| compound | system | functional | remark | migration barrier over 10 Å from the lowest-energy site [eV] |
|---|---|---|---|---|
| additional lanthanum atom in the amorphous SiO$_{2}$ matrix | q = +1, cell-to-cell mean | HSE06 on r2SCAN geometries | the same calculation in r2SCAN missed its lab check; a learned potential made the glass; a lower path may be missing; an electronic state is unsure; a saddle is unconfirmed | 2.94 |
| single Na interstitial in amorphous SiOₓ, x = 1.75 | q = +1, cell-to-cell mean | DD-PBE0 on r2SCAN geometries | not checked against measurements; the glass is a bond-switching model | 0.64 |
| interstitial Mg in Si-rich a-SiN:H (13 at.% H) | q = 0, cell-to-cell mean | HSE06 on r2SCAN geometries | not checked against measurements; the glass is a bond-switching model; a lower path may be missing | 2.98 |
| additional potassium atom in the amorphous WO$_{3}$ matrix | q = +1, cell-to-cell mean | DFT-r2SCAN | not checked against measurements; a learned potential made the glass | 0.67 |
| interstitial Cu in organosilicate glass (SiCOH) with a CH3/Si ratio of 2/3 | q = 0, cell-to-cell mean | HSE06 on r2SCAN geometries | not checked against measurements; the glass is a bond-switching model; charge or spin leaves the guest in some cells; a lower path may be missing | 1.21 |
| additional Ru atom in porous low-k organosilicate (SiCOH) containing two CH3 groups for every three Si | q = +1, cell-to-cell mean | HSE06 on r2SCAN geometries | not checked against measurements; the glass is a bond-switching model; a saddle is unconfirmed | 0.77 |
| extra In atom in H-free amorphous silicon oxycarbide with 9% C | q = +1, cell-to-cell mean | DFT-r2SCAN | not checked against measurements; the glass is a bond-switching model; a lower path may be missing | 1.43 |
| additional molybdenum atom in the amorphous GeO$_{2}$ matrix | q = +1, cell-to-cell mean | PBEsol on r2SCAN geometries | not checked against measurements; a learned potential made the glass; charge or spin leaves the guest in some cells; a lower path may be missing | 4.58 |